DFT results

1. amorphous 1:3:2 indium-gallium-zinc oxide, O atom (bonded to 2 Ga and 1 Zn at 1.83 to 2.01 Å), pristine, quenched model 4: HSE06 on r²SCAN geometries (remark: such values missed their lab check; a learned potential made the glass) nuclear quadrupole coupling constant C_Q of ¹⁷O 3.75 MHz
2. amorphous indium-gallium oxide (1:2 In:Ga), O atom (bonded to 2 In and 2 Ga at 2.07 to 2.23 Å), pristine, quenched model 2: r²SCAN (remark: such values missed their lab check; a learned potential made the glass; the sign means little, as η is near 1) nuclear quadrupole coupling constant C_Q of ¹⁷O 1.89 MHz, ηQ 0.99
3. Ga2O3 in the amorphous phase, O atom (bonded to 3 Ga; 3.91 Å from the defect) at an O vacancy (charge 0; the missing O was bonded to 3 Ga; nearest metals Ga at 1.3 Å, Ga at 1.7 Å, Ga at 2.4 Å, Ga at 3.3 Å and Ga at 3.7 Å): HSE06 on r²SCAN geometries (remark: such values missed their lab check; a learned potential made the glass) nuclear quadrupole coupling constant C_Q of ¹⁷O 7.25 MHz
4. InGaZnO4 in the amorphous phase, O atom (bonded to 3 Ga; 3.66 Å from the defect) at an O vacancy holding one H (charge +1; as H on metal; the missing O was bonded to 1 In, 2 Ga and 1 Zn; nearest metals Ga at 1.8 Å, Zn at 2.1 Å, In at 2.3 Å, Ga at 2.3 Å and Ga at 3.4 Å): HSE06 on r²SCAN geometries (remark: such values missed their lab check; a learned potential made the glass) nuclear quadrupole coupling constant C_Q of ¹⁷O 5.16 MHz
5. amorphous 1:2:1 indium-gallium-zinc oxide, O atom (bonded to 1 In, 2 Ga and 1 Zn; 3.53 Å from the defect) at interstitial H (charge -1; as a hydroxyl; nearest metals Ga at 2.5 Å, Ga at 2.6 Å, Ga at 2.9 Å, Ga at 3.0 Å and Zn at 3.2 Å): r²SCAN (remark: such values missed their lab check; a learned potential made the glass; metals trap two of the electrons, and in HSE06 such forms are almost never as stable as charge +1) nuclear quadrupole coupling constant C_Q of ¹⁷O -2.57 MHz, ηQ 0.21
6. amorphous gallium-zinc oxide (5:1 Ga:Zn), O atom (bonded to 3 Ga; 3.77 Å from the defect) at interstitial H (charge -1; as H on metal; nearest metals Ga at 1.7 Å, Ga at 2.0 Å, Ga at 2.2 Å, Ga at 2.7 Å and Ga at 2.9 Å): LAK on r²SCAN geometries (remark: such values missed their lab check; a learned potential made the glass; usually not the lowest form at this charge) nuclear quadrupole coupling constant C_Q of ¹⁷O 4.95 MHz
7. amorphous 3:1:2 indium-gallium-zinc oxide, O atom (bonded to 2 In and 2 Zn; 3.30 Å from the defect) at an O vacancy (charge 0; the missing O was bonded to 1 In, 1 Ga and 2 Zn; nearest metals In at 1.4 Å, Zn at 1.8 Å, Zn at 2.6 Å, Ga at 3.0 Å and Ga at 3.6 Å): HSE06 on r²SCAN geometries (remark: such values missed their lab check; a learned potential made the glass) nuclear quadrupole coupling constant C_Q of ¹⁷O -1.99 MHz
8. amorphous 4:1:1 indium-gallium-zinc oxide, O atom (bonded to 3 In and 1 Ga at 1.88 to 2.58 Å), pristine, quenched model 3: LAK on r²SCAN geometries (remark: such values missed their lab check; a learned potential made the glass) nuclear quadrupole coupling constant C_Q of ¹⁷O -3.46 MHz
9. amorphous 2:2:1 indium-gallium-zinc oxide, O atom (bonded to 1 In and 2 Ga at 1.83 to 2.16 Å), pristine, quenched model 8: r²SCAN with semicore states (remark: such values missed their lab check; a learned potential made the glass) nuclear quadrupole coupling constant C_Q of ¹⁷O 5.39 MHz
10. amorphous gallium-zinc oxide (1:2 Ga:Zn), O atom (bonded to 2 Ga and 1 Zn; 2.84 Å from the defect) at an O vacancy holding one H (charge -1; as H on metal; the missing O was bonded to 2 Ga and 2 Zn; nearest metals Ga at 1.8 Å, Zn at 2.6 Å, Zn at 2.8 Å, Zn at 3.3 Å and Zn at 3.4 Å): LAK on r²SCAN geometries (remark: such values missed their lab check; a learned potential made the glass; metals trap two of the electrons, and in HSE06 such forms are almost never as stable as charge +1; includes a lasting rearrangement of the glass) nuclear quadrupole coupling constant C_Q of ¹⁷O 4.65 MHz
11. amorphous indium-zinc oxide (1:3 In:Zn), O atom (bonded to 4 Zn; 3.95 Å from the defect) at an O vacancy (charge +2; the missing O was bonded to 1 In and 3 Zn; nearest metals Zn at 1.7 Å, In at 2.0 Å, Zn at 2.6 Å, Zn at 3.1 Å and Zn at 3.2 Å): LAK on r²SCAN geometries (remark: such values missed their lab check; a learned potential made the glass) nuclear quadrupole coupling constant C_Q of ¹⁷O 2.09 MHz
12. amorphous In-Ga-Zn oxide (In:Ga:Zn = 4:2:3), O atom (bonded to 1 In, 1 Ga and 2 Zn; 3.10 Å from the defect) at interstitial H (charge -1; as a hydroxyl; nearest metals Zn at 2.4 Å, Zn at 2.6 Å, Ga at 2.7 Å, In at 2.8 Å and In at 2.8 Å): r²SCAN (remark: such values missed their lab check; a learned potential made the glass; metals trap two of the electrons, and in HSE06 such forms are almost never as stable as charge +1) nuclear quadrupole coupling constant C_Q of ¹⁷O 2.37 MHz, ηQ 0.81